First-principles data

crystal; case; functional; remark; result
amorphous In-Zn mixed oxide with a molar In-to-Zn ratio of 2:1; "In atom (with a share of the trapped electrons; neighbours O at 2.13, 2.17 and 2.25 Å; nearest metal Zn at 2.65 Å; 4.25 Å from the defect) at interstitial H (charge -1; as a hydroxyl; nearest metals Zn at 2.4 Å, Zn at 2.5 Å, Zn at 2.5 Å, Zn at 2.6 Å and In at 3.0 Å)"; LAK ΔSCF on r2SCAN geometries; "not checked against measurements; a learned potential made the glass; it may ionize in a larger cell; metals trap two of the electrons, and in HSE06 such forms are almost never as stable as charge +1; without the cell's charged background, about 0.2 eV higher per unit of positive charge"; core-level In 3d binding-energy shift (relative to its element's mean in the defect-free film) -0.65 eV
amorphous mixed oxide of indium, gallium and zinc in the atomic proportions 4:1:1; random atom, defect-free; HSE06 ΔSCF on r2SCAN geometries; "not checked against measurements; a learned potential made the glass"; "core-level In 3d binding-energy shift (relative to its element's mean in the defect-free film, mean over 14 sites) 0.06 eV; core-level In 3d binding-energy shift (relative to its element's mean in the defect-free film, lowest of 14 sites) -0.50 eV; core-level In 3d binding-energy shift (relative to its element's mean in the defect-free film, highest of 14 sites) 0.64 eV; scatter (1σ) of the core-level In 3d binding-energy shift (over 14 sites) 0.27 eV; core-level In 3d binding-energy shift (relative to its element's mean in the defect-free film, mean over the 5 sites where it's bonded to 5 O) 0.12 eV; core-level In 3d binding-energy shift (relative to its element's mean in the defect-free film, mean over the 7 sites where it's bonded to 6 O) -0.01 eV"
amorphous In-Ga mixed oxide with a molar In-to-Ga ratio of 2:1; "In atom (with a share of the trapped electrons; neighbours O at 2.16, 2.25, 2.25 and 2.27 Å; nearest metal In at 2.86 Å; 1.89 Å from the defect) at an O vacancy holding one H (charge -1; as H on metal; the missing O was bonded to 3 In and 1 Ga; nearest metals In at 1.9 Å, Ga at 2.1 Å, In at 2.1 Å, In at 2.6 Å and In at 3.3 Å)"; r2SCAN ΔSCF; "not checked against measurements; a learned potential made the glass; the structure isn't a minimum in HSE06; it may ionize in a larger cell; metals trap two of the electrons, and in HSE06 such forms are almost never as stable as charge +1; without the cell's charged background, about 0.2 eV higher per unit of positive charge"; core-level In 3d binding-energy shift (relative to its element's mean in the defect-free film) -0.38 eV
amorphous In-Ga mixed oxide with a molar In-to-Ga ratio of 1:1; "In atom (with a share of the trapped electrons; neighbours O at 2.11, 2.15, 2.15, 2.26 and 2.47 Å; nearest metal Ga at 3.06 Å; 2.13 Å from the defect) at an O vacancy (charge 0; the missing O was bonded to 3 In and 1 Ga; nearest metals Ga at 1.6 Å, In at 2.1 Å, In at 2.3 Å, In at 2.6 Å and In at 3.2 Å)"; r2SCAN ΔSCF; "not checked against measurements; a learned potential made the glass"; core-level In 3d binding-energy shift (relative to its element's mean in the defect-free film) -0.32 eV
InGaZnO4 with an amorphous structure; "In atom (with a share of the trapped electrons; neighbours O at 2.07, 2.20, 2.24 and 2.31 Å; H at 2.30 Å; nearest metal In at 2.80 Å; 1.95 Å from the defect) at an O vacancy with one H 2.3 Å away (charge -1; as H on metal; the missing O was bonded to 3 In and 1 Ga; the metals nearest to the vacant site are In at 1.9 Å, In at 1.9 Å, Ga at 2.1 Å, In at 2.6 Å and Ga at 3.6 Å)"; r2SCAN ΔSCF; "not checked against measurements; a learned potential made the glass; it may ionize in a larger cell; metals trap two of the electrons, and in HSE06 such forms are almost never as stable as charge +1; without the cell's charged background, about 0.2 eV higher per unit of positive charge"; core-level In 3d binding-energy shift (relative to its element's mean in the defect-free film) -0.19 eV
amorphous mixed oxide of indium, gallium and zinc in the atomic proportions 2:2:1; "metal with a share of the trapped electrons at interstitial H (charge -1; with two electrons trapped on metals)"; r2SCAN ΔSCF; "not checked against measurements; a learned potential made the glass; without the cell's charged background, about 0.2 eV higher per unit of positive charge; some sites may ionize in a larger cell; some sites aren't minima in HSE06; some sites include a lasting rearrangement of the glass; most sites are probably less stable than at charge +1"; core-level In 3d binding-energy shift (relative to its element's mean in the defect-free film, mean over the 19 sites where it's bonded to 4 O) -0.40 eV
amorphous In2O3; nearest metal to an H on metal at interstitial H (charge -1); HSE06 ΔSCF on r2SCAN geometries; "not checked against measurements; a learned potential made the glass; without the cell's charged background, about 0.2 eV higher per unit of positive charge; some sites aren't minima in HSE06; some sites include a lasting rearrangement of the glass; most sites probably have a lower form"; "core-level In 3d binding-energy shift (relative to its element's mean in the defect-free film, mean over 28 sites where that is In) -0.16 eV; core-level In 3d binding-energy shift (relative to its element's mean in the defect-free film, lowest of 28 sites where that is In) -0.54 eV; core-level In 3d binding-energy shift (relative to its element's mean in the defect-free film, highest of 28 sites where that is In) 0.32 eV; core-level In 3d binding-energy shift (relative to its element's mean in the defect-free film, mean over the 8 sites where it's bonded to 4 O and 1 H) -0.10 eV; core-level In 3d binding-energy shift (relative to its element's mean in the defect-free film, mean over the 16 sites where it's bonded to 5 O and 1 H) -0.24 eV; core-level In 3d binding-energy shift (relative to its element's mean in the defect-free film, mean over the 3 sites where it's bonded to 6 O and 1 H) 0.02 eV"
a-Al2O3 on a-InGaZnO4; "In atom (bonded to 4 O at 2.08 to 2.29 Å and 1 In at 3.00 Å; 2.0 Å from the defect's centre; 6.0 Å into the amorphous InGaZnO4 from the other interface) at an O vacancy (charge 0; 6.4 Å into the amorphous InGaZnO4 from the interface) in a stack"; PBEsol ΔSCF on HSE06 geometries; "atoms' shifts narrowly missed their lab check; one small model of the interface"; "core-level In 3d binding-energy shift (relative to the mean line inside the amorphous InGaZnO4 without the defect) -0.25 eV; initial-state part of the In 3d shift (relative to the mean line inside the amorphous InGaZnO4 without the defect) 0.34 eV; final-state (screening) part of the In 3d shift (relative to the mean line inside the amorphous InGaZnO4 without the defect) -0.59 eV"